low-density a-InGaZnO₄ model with ρ = 4.75 g·cm⁻³, Ga atom (neighbours O at 1.84, 1.85 and 1.86 Å; H at 1.59 Å; nearest metal Zn at 2.88 Å; 1.59 Å from the defect) at an O vacancy holding one H (charge -1; as H on metal; the missing O was bonded to 1 In and 2 Ga; nearest metals Ga at 1.6 Å, Ga at 1.8 Å, In at 2.3 Å, Zn at 3.2 Å and Zn at 3.2 Å) by r²SCAN (remark: such values missed their lab check; a learned potential made the glass; metals trap two of the electrons, and in HSE06 such forms are almost never as stable as charge +1) => C_Q (e²qQ/h) of ⁷¹Ga 12.9 MHz, electric-field-gradient (EFG) asymmetry η 0.26
molecule of O₂ occupying an interstice in an amorphous oxide of In and Ga in the atomic ratio 2:1, site by a void, relaxed structure for q = 0: triplet O₂, zero metal coordination on each O by DD-PBE0 (remark: a learned potential made the glass; not checked against measurements, and a related check on crystals missed; one site in one model; includes a lasting rearrangement of the glass) => (0/2-) level's depth below the conduction band minimum 0.51 eV, (-/2-) level's depth below the conduction band minimum 0.60 eV
wurtzite ZnO (P6₃mc), substitutional copper impurity at the zinc site complexed with a substitutional nitrogen impurity at the oxygen site (Cu_Zn–N_O), charge +2, spin 1, about Cs symmetry, nucleus: Cu with 2 O at 1.85 Å and 1 N at 1.87 Å, part of the defect, 1.87 Å from the atom with the most spin by PBEsol on HSE06 geometries (remark: not checked against measurements) => ⁶³Cu quadrupole coupling constant C_Q -23.2 MHz
an isolated pair of neutral Fe and Rb atoms, lowest electronic state found, the interaction energy over the bare nuclei's repulsion by scalar-relativistic r²SCAN (remark: not checked against measurements) => screening function at r = 0.6 Å 0.0383, screening function at r = 0.7 Å 0.0263, screening function at r = 0.8 Å 0.0175, screening function at r = 0.9 Å 0.0116, screening function at r = 1 Å 0.00800, screening function at r = 1.1 Å 0.00554
dicobalt hexacarbonyl tert-butylacetylene adsorbed on bare Si(100), with buckled dimers (p(2×2)), adsorbed without dissociation, 0.42/nm² by r²SCAN+rVV10 (remark: partly dissociated, with a bond stretched by over 18%) => Bader charge on the adsorbate (net, positive for electron loss) -2.28 e, vacuum energy level shift on adsorption -0.09 eV
surface reaction CH₃N(C)CH₂CNCH(ads) + O(ads) → CH₃N(C)CH₂CNC(ads) + OH(ads) on Ni(111) by rev-vdW-DF2 (remark: this method missed its lab check) => E_TS − E_IS, with the reactants adsorbed separately as the initial state 1.28 eV
amorphous HfO2 with 6.7 OH per nm², reaction [C2H5O]* + HfI4 → I* + [C2H5O]HfI3 at a full inhibitor layer of ethanol (bound by EtOH + OH* → C2H5O* + H2O; 5.9 per nm²), 1.19 nm² cell, gas at 10 Pa by transition-state theory on rev-vdW-DF2//r²SCAN+rVV10 (remark: not checked against measurements; from a constrained structure, not a true saddle; in the adsorbed product the ligand only bridges to the surface; one patch of a glass that a learned potential made; other bonds change too; the products lie above the transition state; with estimated vibrations) => common logarithm of the net per-site reaction rate in s⁻¹ at 150 °C, competition from other reactions ignored -3.2, common logarithm of the net per-site reaction rate in s⁻¹ at 250 °C, competition from other reactions ignored -3.0, common logarithm of the net per-site reaction rate in s⁻¹ at 350 °C, competition from other reactions ignored -2.8
two-atom system of uncharged F and Xe in free space, head-on approach along the lowest potential curve found, at the stated c.m. energy by scalar-relativistic PBE0 (remark: not checked against measurements) => r_min at 1000 eV 0.4914 Å, r_min at 3000 eV 0.3237 Å
bare Mo(110) slab, C atom (in C10H14CuO4; bonded to 3 H and C, and to Mo of the surface) of the adsorbed product of the step Cu(acac)2 → Cu(acac)* + acac*, adsorbate coverage of 0.89 per nm² by r²SCAN on r²SCAN+rVV10 geometries (remark: the product may have lower forms) => ground-state Bader charge of C -0.11 e, C Bader charge (core-hole state, incl. hole charge) -1.12 e, Bader electron gain ΔN of the adsorbate in response to core ionization (overestimates the transferred charge) 0.73
O interstitial in amorphous In-Ga-Zn-O (In:Ga:Zn = 3:2:1), at a site where it rests at charge 0 as a peroxide ion, with O bonded to Zn at 2.10 Å, In at 2.13 Å, In at 2.37 Å, and O bonded to Ga at 2.08 Å, In at 2.27 Å, In at 2.58 Å by HISS (remark: a learned potential made the glass; not checked against measurements, and a related check on crystals missed; a single hole may be bound too weakly; one site in one model) => U_eff -1.29 eV
N-doped 4H-SiC (P6₃mc, 1.56% of C sites substituted, 7.6×10²⁰ cm⁻³), neutral dopants periodically arranged on quasi-cubic sites (4 Si neighbors, symmetry 3m), undoped lattice constants from r2SCAN, SOC omitted by TASK on r²SCAN geometries (remark: the same calculation in HSE06 missed its lab check; another form is close in energy, and other methods may prefer it) => free-carrier optical mass for light polarised along c (rigid-band host, equal electron concentration) 0.497 m_e, conductivity effective mass perpendicular to c (pristine host, rigid-band model, same electron density) 0.373 m_e
gas-phase ligand exchange WOCl4 + Al(N(CH3)2)3 → WO(N(CH3)2)Cl3 + Al(N(CH3)2)2Cl by r²SCAN-D4//ωB97X-D3(BJ) (remark: not checked against measurements) => Δ_rH(298 K) -104.7 kJ mol⁻¹
bare cubic TaN(100), distorted, C atom (in C4F6; bonded to 2 F and 2 C; one of 2 alike) of reacted octafluorocyclobutane (split into C4F6 (on Ta) and 2 × F (on Ta)), coverage 0.65 per nm² by PBEsol ΔSCF on r²SCAN+rVV10 geometries (remark: not checked against measurements; the thin slab distorts; the surface is metastable, as it has a lower form; the slab is probably too thin, so it may be 0.4 eV off; other products may be lower) => core-level C 1s binding-energy shift (relative to C bonded to 2 F and 2 C in gaseous C4F8, after adding the adsorbate-free surface's work function) -2.83 eV
amorphous SiO₂ with 4.1 OH per 100 Å² of surface, reaction O-[C4H12NSi]* + Ru(EtCp)(dmpd) → O-Ru(EtCp)* + [C4H12NSi]dmpd (Ru(EtCp)(dmpd) = (2,4-dimethylpentadienyl)(ethylcyclopentadienyl)ruthenium) at a full inhibitor layer of bis(dimethylamino)dimethylsilane (bound by SiMe2(NMe2)2 + H* → SiC4H12N* + C2H7N; 2.1 per nm²), in-plane cell area 1.45 nm², pressure of the gas 10 Pa by transition-state theory on optB88-vdW//r²SCAN+rVV10 (remark: not checked against measurements; from a constrained structure, not a true saddle; one patch of a glass that a learned potential made; the slab has a lower form; with estimated vibrations) => log10 of the forward rate constant from the adsorbed state (s⁻¹) at 250 °C -24.8
pristine TiN(100) after an uptake of 1.4 F atoms nm⁻², recoil ejection of F from the surface, F recoil perpendicular to and away from the surface, outermost site, 1 F–Ti surface bond, cell area 0.71 nm², 0 K by r²SCAN molecular dynamics (remark: not checked against measurements) => estimated final outward KE of ejected F following a recoil of 8.862 eV 2.67 eV
molybdenite (MoS₂) (P6₃/mmc), tungsten interstitial defect (Wᵢ) by r²SCAN+rVV10 (remark: this charge state isn't settled) => nearest-neighbour W–S distance, charge state +2 2.42 Å, nearest-neighbour W–S distance, charge state +1 2.41 Å, nearest-neighbour W–S distance, charge state 0 2.23 Å, nearest-neighbour W–S distance, charge state -1 2.22 Å